Simulation summary

LDA predicts that Sb replacing Mo in TiMoTe4 (space group P-6m2) (1 of 4 replaced) has a density of states within about 0.4 eV of the Fermi energy of 0.654 states/eV per atom. r²SCAN gives Ti2TaRuAl8 (space group Amm2) a density of states within about 0.4 eV of the Fermi energy of 0.460 states/eV per atom. PBE predicts that Sc replacing Ti in TiNiSi2 (space group P4/mmm) (1 of 8 replaced) has a density of states within about 0.4 eV of the Fermi energy of 0.531 states/eV per atom. PBEsol predicts that YGa2 (space group P6/mmm) has a density of states within about 0.4 eV of the Fermi energy of 0.462 states/eV per atom. PBE predicts that GaAl3N3P (space group P3m1) has a density of states within about 0.4 eV of the Fermi energy of 0.063 states/eV per atom. r²SCAN gives Sb replacing Sn (next to 1 Ge and 3 Si) in ordered Sn0.5Ge0.25Si0.25 (space group R3m) (doped with 25% antimony) a density of states within about 0.4 eV of the Fermi energy of 0.247 states/eV per atom. LDA gives Ge2SbGaTe5 (space group P3m1) a density of states within about 0.4 eV of the Fermi energy of 0.315 states/eV per atom. r²SCAN predicts that Si3C2Ge (space group P21) has a density of states within about 0.4 eV of the Fermi energy of 0.096 states/eV per atom. PBEsol predicts that ordered HfVGe0.5Si0.5 (space group P4mm) has a density of states within about 0.4 eV of the Fermi energy of 0.464 states/eV per atom. AM05 gives a neutral Te vacancy defect in TaSTe (space group I-4m2) (calculated in a cell of 24 atoms) (remark: doubtful) a density of states within about 0.4 eV of the Fermi energy of 0.500 states/eV per atom. PBEsol predicts that a neutral Si vacancy defect (site 2 of 2) in SnSi2Ge3 (space group P3m1) (calculated in a cell of 24 atoms) has a density of states within about 0.4 eV of the Fermi energy of 0.239 states/eV per atom. PBEsol predicts that TiBiFeRuO6 (space group R3) has a density of states within about 0.4 eV of the Fermi energy of 0.584 states/eV per atom, a spin polarization P close to the Fermi level of -49.40 %, a maximum local spin moment of 3.575 μB and an alloy formation enthalpy from the R3 parent compounds TiBiRu2O6 and TiBiFe2O6 of -16.17 meV per atom. LDA gives Mn6Ga2CN (space group P4/mmm) a density of states within about 0.4 eV of the Fermi energy of 0.922 states/eV per atom, a spin polarization P close to the Fermi level of -18.27 % and a maximum local spin moment of 1.096 μB. LDA predicts that Sc replacing Mo in TiMoS4 (space group P-6m2) (1 of 4 replaced) has a density of states within about 0.4 eV of the Fermi energy of 0.509 states/eV per atom. PBE gives a neutral Ni vacancy defect in RuNiAl2 (space group P4/mmm) (calculated in a cell of 32 atoms) a density of states within about 0.4 eV of the Fermi energy of 0.381 states/eV per atom. PBE predicts that Zr3NbC4 (space group R-3m) has a density of states within about 0.4 eV of the Fermi energy of 0.247 states/eV per atom. revPBE gives CrTaC2 (space group P-6) a density of states within about 0.4 eV of the Fermi energy of 0.460 states/eV per atom. PBE gives Hf replacing Zr in Zr4Co7Ge6 (space group Im-3m) (doped with 25% hafnium) a density of states within about 0.4 eV of the Fermi energy of 0.521 states/eV per atom. LDA gives GaSb (space group P4/nmm) a density of states within about 0.4 eV of the Fermi energy of 0.320 states/eV per atom. AM05 predicts that a neutral Sn vacancy in Li4Au2SiSn (space group R3m) (32-atom cell) has a density of states within about 0.4 eV of the Fermi energy of 0.271 states/eV per atom. PBEsol gives a neutral N vacancy (next to 6 Hf) in Hf4TiN5 (space group I4/mmm) (50-atom cell) a density of states within about 0.4 eV of the Fermi energy of 0.341 states/eV per atom. r²SCAN+D3(BJ) gives PtTe2 (space group P-3m1) (remark: doubtful) a density of states within about 0.4 eV of the Fermi energy of 0.345 states/eV per atom. optB88-vdW gives a neutral Hf-on-Zr antisite in HfZrS2Te2 (space group P3m1) (24-atom cell) a density of states within about 0.4 eV of the Fermi energy of 0.185 states/eV per atom. rev-vdW-DF2 predicts that a neutral Pd self-interstitial in PdPtTe2 (space group R3m) (calculated in a cell of 28 atoms) has a density of states within about 0.4 eV of the Fermi energy of 0.483 states/eV per atom.